DFT results

1. clean (2 × 1) Si(001) surface, band of the Si-H stretch of SiH3 bonded to Si (the higher in wavenumber of 2 such; one mode per cell) at the reacting site after the step Si2H6(g) → Si2H5* + H* (at the two atoms of one dimer (bare Si and bare C)), lateral cell size 2.4 nm²: r²SCAN+rVV10 (remark: the product may have lower forms) mean length of the stretching bonds 1.486 Å, Cartesian force constant between the bond's two atoms (along the bond) 16.4 eV/Å²
2. (101) surface of α-cristobalite SiO2 with 4.9 Q³ silanols/nm², band of the Si-O stretch of O bonded to Hf and Si (mixed with the Hf-O stretch of O bonded to Hf and Si; one mode per cell) at the reacting site after the step O-H* + HfCl4 → O-HfCl3* + HCl, lateral cell size 1.6 nm²: r²SCAN+rVV10 (remark: the product may have lower forms) mean length of the stretching bonds 1.620 Å, Cartesian force constant between the bond's two atoms (along the bond) 23.5 eV/Å², share of the named motion in the band 53 %